First-principles data

the gas-phase ligand exchange SiH2Cl2 + AlI3 → SiH2ClI + AlClI2 / PW6B95-D3(BJ)//ωB97X-D3(BJ) (remark: not checked against measurements) / molar reaction enthalpy ΔrH at T = 298 K 7.8 kJ mol⁻¹
a single Ir adatom at a B step (with a triangular microfacet) of Ru(0001) / transition-state theory on RPBE with PBEsol's prefactor (remark: the same calculation in r2SCAN+rVV10 missed its lab check on barriers; the prefactor is assumed, and may be tenfold off) / per-path rate constant for interlayer exchange down the step at 25 °C 1200 s⁻¹ / per-path rate constant for interlayer exchange down the step at 100 °C 91000 s⁻¹ / per-path rate constant for interlayer exchange down the step at 250 °C 1.3e+07 s⁻¹ / per-path rate constant for interlayer exchange down the step at 400 °C 2e+08 s⁻¹
gas-phase reaction ZnHEt → ZnEt + H / ωB97M-V//PBE0-D3(BJ) / bond dissociation enthalpy, ΔH_298 328.7 kJ mol⁻¹ / ΔG_rxn at 298 K and 1 bar 294 kJ mol⁻¹ / ΔG_rxn at 500 K and 1 bar 270 kJ mol⁻¹ / ΔG_rxn at 700 K and 1 bar 245 kJ mol⁻¹
w-AlN, substitutional H on the N site (H_N), defect charge -1, 1 unpaired spin, H shifted off its lattice site, akin to an interstitial-vacancy complex, no phonon scattering by electrons or holes, 1E20 defects/cc / r2SCAN + T-matrix and Boltzmann transport (remark: this method missed its lab check on dopants that give free carriers; the defect's scattering is probably a little low; leaves out scattering by the defect's spin or reorientation; the change in the bonds probably reaches beyond the atoms calculated) / mean defect scattering rate of 2 THz phonons 11 ns⁻¹ / mean defect scattering rate of 3 THz phonons 280 ns⁻¹ / mean defect scattering rate of 4 THz phonons 110 ns⁻¹ / mean defect scattering rate of 6 THz phonons 160 ns⁻¹ / mean defect scattering rate of 8 THz phonons 120 ns⁻¹ / mean defect scattering rate of 12 THz phonons 170 ns⁻¹
gas-phase reaction Ti(NEtMe)4 + H2O → Ti(NEtMe)3(OH) + HNEtMe / PBE0-D3(BJ) (remark: not checked against measurements; the barrier from the reactants' complex may be much higher) / single-step enthalpy of the transition state relative to separated reactants at 298 K 2.6 kJ mol⁻¹ / ΔS‡ (298 K, 1 bar), one step, relative to separated reactants -187 J/(mol K)
coincidence interface of Cu(111) with N-terminated wurtzite AlN(000-1), periodic interface cell with 13:9 surface cells, 13.9° between the lattices, AlN strain -2.2% × -2.2% / r2SCAN (remark: this method missed its lab check; an idealized interface; the clean interface may be only metastable) / work of adhesion 3.29 J m⁻² / work of separation along the original interface plane, each face keeping its interfacial atoms 4.02 J m⁻²
the gas-phase ion-pair formation e⁻ + PCl2(OSiMe3) → PCl(OSiMe3)⁺ + Cl⁻ + e⁻ / ωB97M-V//ωB97X-D3(BJ) (remark: not checked against measurements) / thermodynamic threshold (T = 0 K) 6.99 eV
polar orthorhombic (Pca21) ZrO₂ with La on 12.5% of the cation sites and compensating vacancies on 3.12% of the O sites, ε_biax = 0%, (001) film, one Zr₂₈La₄O₆₂ SQS, monodomain, axes: 1 long, 3 along P (P = 0 in fluorite) / r2SCAN (remark: not checked against measurements; the polar phase is strongly distorted) / piezoelectric constant e33 -0.36 C m⁻² / piezoelectric constant e31 -0.49 C m⁻² / piezoelectric constant e32 -0.78 C m⁻² / piezoelectric constant e15 0.08 C m⁻² / piezoelectric constant e24 0.75 C m⁻²